DFT results

Within r2SCAN on HSE06 geometries, Li on Zn's site next to Sn on Ga's site in InGaZnO4 (P2/m) (Ga and Zn ordered in rows, charge +1, spin 1/2, about C1 symmetry, nucleus: O with 2 Ga at 1.91 to 2.12 Å and 2 Zn at 1.97 to 2.01 Å, 2.69 Å from the atom with the most spin) is found to have an electric quadrupole interaction constant eQV_zz/h of O-17 of -1.98 MHz and a N↑ − N↓ in the atom's Voronoi cell of 0.039 electrons.
Within DFT (r2SCAN), an O vacancy near the interface of SiO2 on relaxed Si0.5Ge0.5(001) (0.1 Å into the Si0.5Ge0.5 from interface 1, total charge 0, reaction: Si-Si + H2 → Si-H + H-Si) (remark: one path at one site in one model; the reactants have a lower arrangement; not checked against measurements) is found to have an EIS − E(site⁰) − E(H2, gas) of 0.75 eV.
H2* on Al/Co-terminated CoAl(110) precovered with 7.7 Cl*/nm² (surface cell area 0.91 nm²) was studied in rev-vdW-DF2 (remark: it may split as it lands), where its r(H–H) within the adsorbate equals 0.75 angstrom.
Within hybrid DFT (HSE06), Zn_Al-Ti_Al in 2H-AlN (lowest-energy structure taken separately for each charge) (remark: its two charges lie on unlike sites or axes; not checked against measurements) is found to have a CTL (0/-1) referenced to the valence band edge, cell volume changed hydrostatically by -1.5% of 4.138 eV, a CTL (0/-1) referenced to the valence band edge, cell volume changed hydrostatically by +1.5% of 4.042 eV, a defect level E(0/-1) − Ev, (001) biaxial strain of -2% of 4.424 eV, a defect level E(0/-1) − Ev, (001) biaxial strain of +2% of 3.741 eV, a thermodynamic transition level (0/-1) relative to the valence band maximum, uniaxial stress along [100] giving -1% strain, energetically preferred orientation of 4.150 eV and a thermodynamic transition level (0/-1) relative to the valence band maximum, uniaxial stress along [100] giving +1% strain, energetically preferred orientation of 4.023 eV.
Within rev-vdW-DF2, Rh(100) with adsorbed SiHCl (remark: this method missed its lab check) is found to have a ΔEf (vs. SiH4(g), HCl(g), H2(g)) of -2.86 eV.
Within HSE06 on r2SCAN geometries, B on Ga's site at the Ga core of the 90° Shockley partial in GaSb (F-43m) (Burgers vector 1/6⟨112⟩, line along ⟨110⟩, glide plane (111), core structure: glide set, with the double-period reconstruction, one defect per 17.3 Å of line) (remark: the same calculation in r2SCAN missed its lab check in Si; an electronic state is unsure) is found to have an Eb to the dislocation (Eb > 0 attractive), EF − E_VBM = 0.1 eV of 0.46 eV and an Eb to the dislocation (Eb > 0 attractive), EF − E_VBM = 0.68 eV of 0.46 eV.
the deprotonation of aqueous [Fe(C2H3N3)2(H2O)4]³⁺ to give [Fe(C2H3N3)2(OH)(H2O)3]²⁺ and H⁺ (ligand, in any protonation state: 1,2,4-triazole) was studied in r2SCAN-D4/SMD//B3LYP-D4 with no outer waters and a literature proton hydration energy (remark: the same calculation in ωB97M-V/SMD missed its lab check; the method's mean absolute error on like measurements is 4.0 log units), where its acidity constant pK_a at 25 °C equals -7.9.
Within rev-vdW-DF2, an ordered monolayer of the thiol C18H38S (R-SH → RS* + H*, R = octadecyl, H* on a surface anion) on clean (1-102) facet of α-phase Al2O3 (coverage 4.11 molecules nm⁻², 1 per surface cell) (remark: this kind of calculation missed its lab check; such tilts were far too large) is found to have a tail tilt angle θ from the surface normal of 47 deg.
The point defect Mg_Zr in monoclinic O2Zr (spin magnetic moments of 1 and 0 μB in charge states -1 and -2, respectively) was studied in HISS (remark: one charge is never the lowest (negative U)), where its ΔQ (-1/-2) equals 2.61 amu^½ Å and its ΔR_max between charge states -1 and -2 equals 0.19 angstrom.
Within PBEsol on r2SCAN+rVV10 geometries, the perovskite modification of KNbO3 ((111) film at 0% biaxial strain, monoclinic Cm, pseudocubic axes named in order a ≤ b ≤ c) (remark: this method missed its lab check; functionals give different space groups) is found to have an ion-clamped dielectric constant in the a direction of 5.58, an ε∞ along b of 5.49 and a clamped-ion dielectric constant in the c direction of 5.49.
Within r2SCAN+rVV10 with HSE06 band edges, the point defect Pt_i in rhombohedral Sb2Te3 (remark: a lower state may be missing; a further charge may be stable; this method missed its lab check) is found to have an only stable charge state of 0.00 e.
substitutional Mn at the Ru site of the Σ5 (210)[001] symmetric tilt grain boundary in CsCl-type RuAl (one solute per 1.19 nm² of boundary area) was studied in DFT (r2SCAN) (remark: not checked against measurements), where its solute binding energy at the most stable site relative to a substitutional site in bulk RuAl, negative if bound equals -0.62 eV.
The reaction NH3 → NH2* + H* (dissociative adsorption) on bare wurtzite ZnO(10-10) (1.34 nm² cell) was studied in r2SCAN+rVV10, where its zero-point correction to the barrier height measured from the adsorbed reactants equals -0.16 eV, its zero-point correction to ETS − E(separated reactants) equals -0.04 eV, its ΔE_ZPE for reactant adsorption before reaction equals 0.12 eV and its ZPVE correction to the reaction energy from separated reactants to the product equals 0.04 eV.
An O atom (bonded to 1 Ga and 2 Zn; 2.47 Å from the defect) at interstitial H (charge -1; as H on metal; nearest metals Ga at 1.6 Å, Zn at 2.0 Å, Ga at 3.1 Å, Zn at 3.1 Å and Zn at 3.2 Å) in amorphous Ga-Zn oxide (Ga:Zn = 5:1) was studied in HSE06 on r2SCAN geometries (remark: such values missed their lab check; a learned potential made the glass; usually not the lowest form at this charge; includes a lasting rearrangement of the glass), where its C_Q(¹⁷O) equals 5.54 MHz.
Within DFT (r2SCAN), Pd substituting for Si at the 30° Shockley partial in Si (Fd-3m) (Burgers vector 1/6⟨112⟩, line along ⟨110⟩, glide plane (111), core structure: glide set, with its core atoms paired along the line, one defect per 15.4 Å of line) is found to have a shortest bond length of Pd at the dislocation core in the 0 charge state of 2.36 angstrom, a Löwdin atomic charge of Pd at the dislocation core (defect charge state 0) of 0.33 e, a core-centre distance of the minimum-energy site, charge 0 of 1.9 angstrom and a ΔV/V (Voronoi) of its most favorable site in the clean core (q = 0) of 8.2 %.
Within rev-vdW-DF2, Zn_4 on α-cristobalite SiO2(101) with 4.9 F/nm² (no chemical reaction with the support) (remark: the same calculation in r2SCAN+rVV10 missed its lab check; the flat form may be barely stable, or a saddle; the flat form isn't level) is found to have an energy of the heaped or upright form relative to the flat-lying form of -0.33 eV.
An H atom (neighbours In at 2.04 Å (which has 5 O), In at 2.08 Å (4 O), In at 2.44 Å (5 O); nearest O at 2.65 and 2.69 Å) at an O vacancy holding one H (charge +1; as H on metal; the missing O was bonded to 4 In; nearest metals In at 2.2 Å, In at 2.3 Å, In at 2.3 Å, In at 2.6 Å and In at 3.9 Å) in In2O3 in the amorphous phase was studied in LAK on r2SCAN geometries (remark: such values missed their lab check, which had only other elements; a learned potential made the glass), where its quadrupolar coupling C_Q(²H) equals -0.027 MHz and its electric field gradient asymmetry parameter equals 0.46.
the gas-phase dissociation Ti(tBu)(OMe)3 → Ti(tBu)(OMe)2 + OCH3 was studied in ωB97M-V//ωB97X-D3(BJ) (remark: not checked against measurements), where its energy required to break the bond at T = 0 K equals 4.34 eV.
A Si atom (bonded to 3 O at 1.64 Å and 1 Si at 2.41 Å; 1.4 Å from the defect's centre; 2.6 Å into the amorphous SiO2 from the interface at the Si face (0001) of 4H-SiC) at an O vacancy (charge +2; 2.7 Å into the amorphous SiO2 from the interface at the Si face (0001) of 4H-SiC) in a stack of 4H-SiC slab with SiO2-covered polar surfaces was studied in hybrid DFT (HSE06) (remark: one small model of the interface), where its silicon partial atomic charge (IAO scheme, ground state) equals 1.36 e.
Within LAK on r2SCAN geometries, an O atom (bonded to 3 Ga; 2.49 Å from the defect) at an O vacancy with one H 2.4 Å away (charge -1; as H on metal; the missing O was bonded to 1 Ga and 2 Zn; the metals nearest to the vacant site are Ga at 1.4 Å, Zn at 1.6 Å, Zn at 1.7 Å, Ga at 3.3 Å and Ga at 3.4 Å) in gallium zinc oxide (amorphous, 1 Ga per 1 Zn) (remark: such values missed their lab check; a learned potential made the glass; metals trap two of the electrons) is found to have a C_Q(¹⁷O) of 5.20 MHz.
Within hybrid DFT (HSE06), C on B's site next to Mg on B's site in BN (F-43m) (charge -1, spin 1/2, about C1 symmetry, nucleus: Mg with 4 N at 1.82 to 1.84 Å, part of the defect, 2.61 Å from the atom with the most spin) (remark: this charge is never the stable one; the isotropic part lacks core polarization) is found to have a ²⁵Mg principal hyperfine coupling constant of smallest magnitude of -0.87 MHz, a magnesium-25 hyperfine interaction along the principal axis of second-strongest coupling of -1.07 MHz and a magnesium-25 hyperfine interaction along the principal axis of strongest coupling of -1.91 MHz.
Within DFT (r2SCAN), the point defect Cr_i in C2SiTi3 (P63/mmc) (remark: not checked against measurements) is found to have a heat of solution of Cr from bulk chromium of 2.02 eV.
Within r2SCAN with semicore states, an O atom (bonded to 1 Ga and 2 Zn at 1.83 to 2.06 Å) in gallium zinc oxide (amorphous, 1 Ga per 2 Zn) (non-defective cell, melt-quench realization 5) (remark: such values missed their lab check; a learned potential made the glass) is found to have a C_Q(¹⁷O) of 4.10 MHz.
Within DFT (r2SCAN), Na segregated at the Σ5 (210)[001] symmetric tilt grain boundary in bcc Mo (one solute per 0.89 nm² of boundary area) (remark: only its sign was checked against measurements) is found to have a ΔW_sep per solute atom (Rice-Wang), solute at the most stable site of either fracture surface, negative for embrittlement of -3.39 eV and a segregation-induced change in ideal work of fracture per unit area, solute at its most stable site on either fracture surface of -0.61 J/m².